With r2SCAN meta-GGA, we obtain for an As atom occupying a S lattice site (site 4 of 4) in Y2MnS4 (space group #36) (1 in 16) (remark: not the ground state) a substitutional energy of 2.85 eV.
Calculations on a Ga atom occupying a Sn lattice site (site 2 of 8) in Sn8Ge3Si5 (space group #6) (1 in 16) with r2SCAN meta-GGA yield a substitutional energy of -0.33 eV.
Calculations on La substituting for Ba in BaCrS2 (space group P4/nmm) (1 in 8) with r2SCAN+rVV10 (remark: doubtful: it includes the strain energy of another functional's geometry) yield a substitutional energy of 0.33 eV.
Calculations on a Si atom occupying a N lattice site in In5N2As3 (space group #8) (1 in 6) with GGA-PBEsol yield a substitutional energy of 0.62 eV.
Calculations on a Si atom occupying a P lattice site in GaAlPAs (space group #156) (1 in 9) with HSE06 hybrid DFT (remark: doubtful: it includes the strain energy of another functional's geometry) yield a substitutional energy of 2.68 eV.
Calculations on a Ga atom occupying an In lattice site in SrLa2InN (space group #10) (1 in 6) with vdW-DF3-opt1 (remark: doubtful: it includes the strain energy of another functional's geometry) yield a substitutional energy of 0.37 eV.
With HSE06 hybrid DFT, we obtain for a Ge atom occupying a Sb lattice site (site 1 of 2) in Sr8Sb5Te (space group #82) (1 in 10) a substitutional energy of 2.08 eV.
Calculations on a Ga atom occupying a Zn lattice site in BaLaAu2Zn2 (space group #164) (1 in 8) with r2SCAN meta-GGA yield a substitutional energy of -0.30 eV.
Calculations on As substituting for P in LaPd5P (space group P4/mmm) (1 in 4) with r2SCAN meta-GGA yield a substitutional energy of 0.30 eV.
Calculations on a N atom occupying a S lattice site (site 3 of 5) in Zr3Ti2S10 (space group #2) (1 in 20) with r2SCAN+D3(BJ) yield a substitutional energy of 1.68 eV.
With HSE06 hybrid DFT, we obtain for a Ta atom occupying a Nb lattice site (next to 4 Ge, 4 Nb, 4 Ni and 1 Si) in Nb2Ni2GeSi (space group #99) (1 in 8) a substitutional energy of 0.21 eV.
Calculations on a Pd atom occupying a Nb lattice site in Cr3Si-type Nb3Si (1 in 24) with vdW-DF3-opt1 (remark: doubtful: it includes the strain energy of another functional's geometry) yield a substitutional energy of -0.66 eV.